bare Rh(111) following iodine adsorption, 4.0 × 10¹⁴ cm⁻² I added, removal of one surface atom as RhI3(g), 0.75 nm² cell by rev-vdW-DF2//r²SCAN+rVV10 (remark: not checked against measurements; an upper bound; its electronic state is in doubt; r2SCAN+rVV10's magnetism here may be an artefact) => removal energy (at the easiest site found, with any ligands taken from the surface) 8.97 eV
amorphous oxide with a metal composition of In:Ga:Zn = 1:4:1, O atom (bonded to 1 In, 2 Ga and 1 Zn; to 1 In and 2 Ga without the defect; 3.96 Å from the defect) at an O vacancy holding two H (charge +2; as one H on metal and a hydroxyl; the missing O was bonded to 2 Ga and 1 Zn; nearest metals Ga at 1.8 Å, Ga at 1.9 Å, Zn at 2.6 Å, Ga at 2.9 Å and Ga at 3.7 Å) by r²SCAN (remark: such values missed their lab check; a learned potential made the glass) => quadrupole coupling C_Q of ¹⁷O 1.87 MHz, field-gradient asymmetry η 0.82
surface-hydroxylated (0001) α-Al2O3 (areal density of bridging OH = 15.3 nm⁻²), O atom (in a molecule with no bond to the surface; bonded to C; one of 6 alike) of intact adsorbed dicobalt hexacarbonyl tert-butylacetylene, coverage 0.73 per nm² by HSE06 ΔSCF on r²SCAN+rVV10 geometries (remark: not checked against measurements; less sure, as electrons probably drifted into a level that the hole pulls down) => core-level O 1s binding-energy shift (relative to O bonded to C in gaseous CCTBA) -0.91 eV
monoclinic ZrO2 in P21/c, Ru on Zr's site, charge +1, spin 3/2, about C1 symmetry, nucleus: Zr with 7 O at 2.04 to 2.25 Å, 3.2 Å from the atom with the most spin by PBEsol on HSE06 geometries => net spin on the atom (in its Voronoi cell) 0.006 electrons
gallium zinc oxide (amorphous, 2 Ga per 1 Zn), O atom (bonded to 2 Ga and 1 Zn; 2.80 Å from the defect) at an O vacancy holding one H (charge -1; as H on metal; the missing O was bonded to 3 Ga; nearest metals Ga at 1.5 Å, Ga at 2.0 Å, Zn at 2.7 Å, Ga at 2.8 Å and Zn at 3.4 Å) by r²SCAN (remark: not checked against measurements; a learned potential made the glass; metals trap two of the electrons; without the cell's charged background, about 0.2 eV higher per unit of positive charge; with the core hole its sign may differ) => initial-state O 1s binding-energy shift (relative to its element's mean in the defect-free film) 0.00 eV, initial-state O 1s binding-energy shift (relative to the same atom without the defect) -0.02 eV
amorphous In-Ga oxide (In:Ga = 1:2), Ga atom (neighbours O at 1.81, 1.85 and 1.87 Å; H at 1.59 Å; nearest metal In at 3.35 Å; 1.59 Å from the defect) at an O vacancy holding one H (charge -1; as H on metal; the missing O was bonded to 3 Ga; nearest metals Ga at 1.6 Å, Ga at 2.1 Å, Ga at 2.9 Å, In at 3.1 Å and In at 3.4 Å) by LAK ΔSCF on r²SCAN geometries (remark: not checked against measurements; a learned potential made the glass; metals trap two of the electrons, and in HSE06 such forms are almost never as stable as charge +1; includes a lasting rearrangement of the glass; without the cell's charged background, about 0.2 eV higher per unit of positive charge) => core-level Ga 2p binding-energy shift (relative to its element's mean in the defect-free film) -0.18 eV
(001) surface of monoclinic HfO2, hydroxylated with 7.6 bridging OH per nm², reaction O-AlMe(OiPr)* + H2O → O-Al(OH)(OiPr)* + CH4 (co-reactant's ligand exchange; following O-H* + AlMe2(OiPr) → O-AlMe(OiPr)* + CH4; the grafted Al is bonded to two O and one OH of the surface), 1.06 nm² cell by HSE06-D3(BJ)//r²SCAN+rVV10 => calculated gap of the thin slab with its surface states (before the step) 5.29 eV, highest occupied level of the slab (before the step, relative to vacuum) -7.13 eV, lowest unoccupied level of the slab (before the step, relative to vacuum) -1.83 eV, calculated gap of the thin slab with its surface states (after the step, with any gaseous product gone) 5.77 eV, highest occupied level of the slab (after the step, with any gaseous product gone, relative to vacuum) -7.52 eV, lowest unoccupied level of the slab (after the step, with any gaseous product gone, relative to vacuum) -1.75 eV
hydrolytic cleavage of the indium–phosphorus bond of the InP model compound In(OH)2(H2O)-PH2 facilitated by aqueous NH3, 3 further explicit waters, etchant at 1 mol/L, hydrolysis by ωB97M-V/SMD//B3LYP-D4 (remark: this method missed its lab check; the metal has fewer neighbors than in many solids, so may react far more easily than its film; the metal may hold too few waters; ωB97M-V's barriers on metals are below measured ones) => gas-phase electronic part of the Gibbs energy barrier at 25 °C 133.2 kJ/mol, continuum solvation part of the Gibbs energy barrier at 25 °C -8.7 kJ/mol, thermal enthalpy part of the Gibbs energy barrier at 25 °C 1.8 kJ/mol, entropic (-TΔS) part of the Gibbs energy barrier at 25 °C -4.4 kJ/mol